First-principles data

compound & system & theory & remark & result \\
\hline
*BH$_2$N(C(CH$_3$)(NCH$_3$))(CH$_3$) → *Me-amd + *BH$_2$ over Ir(111) & Me-amd: N,N'-dimethylacetamidinate & harmonic transition-state theory on r²SCAN+rVV10//rev-vdW-DF2 & the same calculation in rev-vdW-DF2 missed its lab check on barriers; only an estimate, as no saddle converged; further bonds break past the saddle & common logarithm of the rate constant of the back reaction in s⁻¹ per site, at 300 °C and unit coverages 6.1; log10 of the reactive uptake coefficient per gas-surface collision at T = 300 °C 0.0 \\
Mo(C$_6$H$_6$)(CO)$_2$(ads) → Mo(C$_6$H$_6$)(CO)(ads) + CO(ads) on Mo(110) & - & harmonic transition-state theory on RPBE//rev-vdW-DF2 & close to its periodic image, so may depend on the cell's size; the saddle has no imaginary mode on a rigid slab; the barrier may be too low, as DFT didn't follow the whole path & common logarithm of the rate constant of the back reaction in s⁻¹ per site, at 300 °C and unit coverages 9.2 \\
the reaction Si2H6* + Br* → SiH3SiH2* + HBr* on Si-terminated TaSi2(10-12) & - & harmonic transition-state theory on optB88-vdW//rev-vdW-DF2 & the same calculation in rev-vdW-DF2 missed its lab check on barriers & common logarithm of the rate constant of the back reaction in s⁻¹ per site, at 300 °C and unit coverages 11.5 \\
NH* → H* + N* on Si-terminated tetragonal MoSi$_2$(112) & - & harmonic transition-state theory on rev-vdW-DF2 & this method missed its lab check on barriers; the surface itself rearranges & common logarithm of the rate constant of the back reaction in s⁻¹ per site, at 300 °C and unit coverages 2.1 \\
N$_2$H$_4$ + F → NH$_2$NH + HF reaction with all species adsorbed on Rh(111) & - & harmonic transition-state theory on optB88-vdW//rev-vdW-DF2 & the same calculation in rev-vdW-DF2 missed its lab check on barriers; a lower minimum than the products' lies just after the saddle & common logarithm of the rate constant of the back reaction in s⁻¹ per site, at 300 °C and unit coverages 9.9 \\
reaction Nb(cyclo[CCHCHCHCH])(Cp)* → Nb(Cp)* + cyclo[CCHCHCHCH]* on Si-terminated NbSi2(10-12) & - & harmonic transition-state theory on r²SCAN+rVV10//rev-vdW-DF2 & the same calculation in rev-vdW-DF2 missed its lab check on barriers; the surface itself rearranges; the barrier may be far too high, as the path may not begin at the reactant's lowest pose & common logarithm of the rate constant of the back reaction in s⁻¹ per site, at 300 °C and unit coverages -1.7 \\
*Al(CH$_3$)$_3$Cl → *Al(CH$_3$)$_2$Cl + *CH$_3$ on the Al-terminated (100) facet of RuAl & - & harmonic transition-state theory on RPBE//rev-vdW-DF2 & only an estimate, as no saddle converged & common logarithm of the rate constant of the back reaction in s⁻¹ per site, at 300 °C and unit coverages 5.7 \\
SiO* dissociation to O* and Si* on the Al/Ir-terminated IrAl(110) surface & - & harmonic transition-state theory on RPBE//rev-vdW-DF2 & only an estimate, as no saddle converged & common logarithm of the rate constant of the back reaction in s⁻¹ per site, at 300 °C and unit coverages 10.9; log10 of the reactive uptake coefficient per gas-surface collision at T = 300 °C 0.0 \\
surface reaction Ta(CH$_3$)$_3$Cl$_2$* + AlI$_3$* ⟶ Ta(CH$_3$)$_3$Cl* + AlClI$_3$* on the Al-terminated Al$_3$Ta(110) slab & - & harmonic transition-state theory on optB88-vdW//rev-vdW-DF2 & the same calculation in rev-vdW-DF2 missed its lab check on barriers; a bond is so stretched that an adsorbate may be little more than its pieces; no saddle was found on the path; further bonds break past the saddle & common logarithm of the rate constant of the back reaction in s⁻¹ per site, at 300 °C and unit coverages 3.0 \\
SiH$_2$I$_2$* dissociation into SiHI$_2$* and H* on the Si-terminated C49-TiSi$_2$(021) surface (a < c < b) & - & harmonic transition-state theory on rev-vdW-DF2 & this method missed its lab check on barriers; the surface itself rearranges; it probably has a faster way to split; the saddle is mainly another motion than the bond's breaking; further bonds break past the saddle & common logarithm of the rate constant of the back reaction in s⁻¹ per site, at 300 °C and unit coverages -0.2 \\
the reaction Si3H8* → SiH3SiHSiH3* + H* on Si-terminated NiSi2(111) & - & harmonic transition-state theory on RPBE//rev-vdW-DF2 & - & common logarithm of the rate constant of the back reaction in s⁻¹ per site, at 300 °C and unit coverages 1.6; log10 of the reactive uptake coefficient per gas-surface collision at T = 300 °C -11.7 \\
elementary step Si$_2$H$_6$_ad → 2 SiH$_3$_ad on Ru(0001) with an O precoverage of 5.9 × 10¹⁴ atoms/cm² & slab cell with a surface area of 1.02 nm² & harmonic transition-state theory on rev-vdW-DF2 & this method missed its lab check on clean surfaces' barriers & common logarithm of the rate constant of the back reaction in s⁻¹ per site, at 300 °C and unit coverages 6.9; log10(s$_r$) at 300 °C, with s$_r$ the reactive sticking coefficient without blocking by the layer 0.0 \\
reaction CuI* + Al* → AlI* + Cu* on Cu(111) & - & harmonic transition-state theory on r²SCAN+rVV10//rev-vdW-DF2 & the same calculation in rev-vdW-DF2 missed its lab check on barriers; close to its periodic image, so may depend on the cell's size & common logarithm of the rate constant of the back reaction in s⁻¹ per site, at 300 °C and unit coverages 12.4 \\
reaction Co(Cp)* → Co(cyclo[CCHCHCHCH])* + H* on Co/Si-terminated CoSi(100) precovered with 13.7 Si per nm² & slab cell with a surface area of 1.17 nm² & harmonic transition-state theory on r²SCAN+rVV10//rev-vdW-DF2 & the same calculation in rev-vdW-DF2 missed its lab check on clean surfaces' barriers; the surface itself rearranges; the slab's lower magnetic state isn't used & common logarithm of the rate constant of the back reaction in s⁻¹ per site, at 300 °C and unit coverages -5.4 \\
reaction Ti(Cp)* + H* → Ti* + CpH* on N/Ti-terminated TiN(100) & - & harmonic transition-state theory on r²SCAN+rVV10//rev-vdW-DF2 & the same calculation in rev-vdW-DF2 missed its lab check on barriers & common logarithm of the rate constant of the back reaction in s⁻¹ per site, at 300 °C and unit coverages 13.1 \\
the reaction Mo(N(CH3)2)(NH)* → Mo(NH)* + N(CH3)2* on Mo/N-terminated β-Mo2N(001) & - & harmonic transition-state theory on r²SCAN+rVV10//rev-vdW-DF2 & the same calculation in rev-vdW-DF2 missed its lab check on barriers; the program warned about an electronic state & common logarithm of the rate constant of the back reaction in s⁻¹ per site, at 300 °C and unit coverages 8.9 \\
AlFI$_2$* → AlI$_2$* + F* on Al/Rh-terminated RhAl(110) & - & harmonic transition-state theory on rev-vdW-DF2 & this method missed its lab check on barriers; a pose with a barely broken bond is lower; only an estimate, as no saddle converged & common logarithm of the rate constant of the back reaction in s⁻¹ per site, at 300 °C and unit coverages 11.5 \\
BBB* → B2* + B* on Al/Sc-terminated Al$_3$Sc(111) & - & harmonic transition-state theory on RPBE//rev-vdW-DF2 & the surface itself rearranges; an adsorbed atom has sunk below the surface & common logarithm of the rate constant of the back reaction in s⁻¹ per site, at 300 °C and unit coverages -1.8 \\
SiCl$_2$N(CH$_3$)$_2$* → SiClN(CH$_3$)$_2$* + Cl* on Ni/Si-terminated NiSi(111) & - & harmonic transition-state theory on rev-vdW-DF2 & this method missed its lab check on barriers; the surface itself rearranges & common logarithm of the rate constant of the back reaction in s⁻¹ per site, at 300 °C and unit coverages 0.5 \\
Si$_3$H$_8$* → SiH$_3$SiHSiH$_3$* + H* on the Si-terminated Mo$_3$Si(110) surface & - & harmonic transition-state theory on RPBE//rev-vdW-DF2 & an adsorbate has partly split; it probably has a faster way to split & common logarithm of the rate constant of the back reaction in s⁻¹ per site, at 300 °C and unit coverages 6.3 \\
the reaction SiFI2* → SiFI* + I* on Ni-terminated δ-Ni2Si(100) (axes b < a < c) & - & harmonic transition-state theory on optB88-vdW//rev-vdW-DF2 & the same calculation in rev-vdW-DF2 missed its lab check on barriers; an adsorbate has partly split; no saddle, as the path falls straight to the products & common logarithm of the rate constant of the back reaction in s⁻¹ per site, at 300 °C and unit coverages 6.6 \\
TiI* dissociation to Ti* + I* at the Si/Ti-terminated Ti$_5$Si$_3$(0001) surface & - & harmonic transition-state theory on rev-vdW-DF2 & this method missed its lab check on barriers; the program warned about an electronic state; the saddle has no imaginary mode on a rigid slab & common logarithm of the rate constant of the back reaction in s⁻¹ per site, at 300 °C and unit coverages 8.2 \\
elementary step SiBr$_3$CH$_3$* → SiBr$_2$CH$_3$* + Br* on the Si-terminated (210) surface of TiSi (cell with b < c < a) & - & harmonic transition-state theory on RPBE//rev-vdW-DF2 & - & common logarithm of the rate constant of the back reaction in s⁻¹ per site, at 300 °C and unit coverages -1.0; log10 of the reactive uptake coefficient per gas-surface collision at T = 300 °C -9.1 \\
reaction Cu(P(CH3)3)(acac)* → Cu(P(CH3)3)* + acac* on Al-terminated θ-CuAl2(001) & acac: acetylacetonate & harmonic transition-state theory on r²SCAN+rVV10//rev-vdW-DF2 & the same calculation in rev-vdW-DF2 missed its lab check on barriers; the surface itself rearranges; the barrier may be too low, as DFT didn't follow the whole path & common logarithm of the rate constant of the back reaction in s⁻¹ per site, at 300 °C and unit coverages 4.4 \\
reaction CH3C* → CH3* + C* on Si-terminated HfSi(210) (axes b < c < a) & - & harmonic transition-state theory on RPBE//rev-vdW-DF2 & the surface itself rearranges & common logarithm of the rate constant of the back reaction in s⁻¹ per site, at 300 °C and unit coverages 8.6 \\
the reaction Ti(CH3)Br3* → TiBr3* + CH3* on Al-terminated Al3Ti(110) & - & harmonic transition-state theory on r²SCAN+rVV10//rev-vdW-DF2 & the same calculation in rev-vdW-DF2 missed its lab check on barriers; may include the slab's own magnetism; the program warned about an electronic state; a stray imaginary mode, so a lower structure may lie near; no saddle was found on the path & common logarithm of the rate constant of the back reaction in s⁻¹ per site, at 300 °C and unit coverages 11.2 \\
CH$_3$C(CH$_2$)CH$_3$* → CH$_3$C(CH$_2$)CH$_2$* + H* on Ru/Si-terminated RuSi(110) with the CsCl structure & - & harmonic transition-state theory on RPBE//rev-vdW-DF2 & - & common logarithm of the rate constant of the back reaction in s⁻¹ per site, at 300 °C and unit coverages 6.3; log10 of the reactive uptake coefficient per gas-surface collision at T = 300 °C -15.3 \\
surface reaction SiICH$_2$CHCH$_2$(a) → CH$_2$CHCH$_2$(a) + SiI(a) over Si-terminated IrSi(011) (axes b < a < c) & - & harmonic transition-state theory on r²SCAN+rVV10//rev-vdW-DF2 & the same calculation in rev-vdW-DF2 missed its lab check on barriers; an adsorbate has partly split & common logarithm of the rate constant of the back reaction in s⁻¹ per site, at 300 °C and unit coverages 5.4 \\
WO$_2$I* → WOI* + O* on the Si-terminated tetragonal WSi$_2$(112) surface & - & harmonic transition-state theory on r²SCAN+rVV10//rev-vdW-DF2 & the same calculation in rev-vdW-DF2 missed its lab check on barriers; the surface itself rearranges; the saddle has no imaginary mode on a rigid slab & common logarithm of the rate constant of the back reaction in s⁻¹ per site, at 300 °C and unit coverages 1.6 \\
fragmentation of surface-bound SiIN(C(CH$_3$)(NCH$_3$))(CH$_3$) into SiI and N,N'-dimethylacetamidinate (Me-amd) adsorbates on MnP-type RhSi(011) with silicon termination (lattice constants b < a < c) & Me-amd: N,N'-dimethylacetamidinate & harmonic transition-state theory on optB88-vdW//rev-vdW-DF2 & the same calculation in rev-vdW-DF2 missed its lab check on barriers; a lower minimum than the products' lies just after the saddle & common logarithm of the rate constant of the back reaction in s⁻¹ per site, at 300 °C and unit coverages 10.6 \\
the reaction cyclo[C(CH3)(SiCl2)CHCHCHCH]* → cyclo[C(CH3)(SiCl)CHCHCHCH]* + Cl* on Si-terminated PtSi(011) (axes b < a < c) & - & harmonic transition-state theory on optB88-vdW//rev-vdW-DF2 & the same calculation in rev-vdW-DF2 missed its lab check on barriers; the surface itself rearranges & common logarithm of the rate constant of the back reaction in s⁻¹ per site, at 300 °C and unit coverages 7.8 \\
reaction AlI$_3$* + NiCl$_2$* → AlClI$_3$* + NiCl* on the Al/Ni-terminated NiAl(110) surface & - & harmonic transition-state theory on RPBE//rev-vdW-DF2 & an adsorbate has partly split; close to its periodic image, so may depend on the cell's size; only an estimate, as no saddle converged; further bonds break past the saddle & common logarithm of the rate constant of the back reaction in s⁻¹ per site, at 300 °C and unit coverages 4.2 \\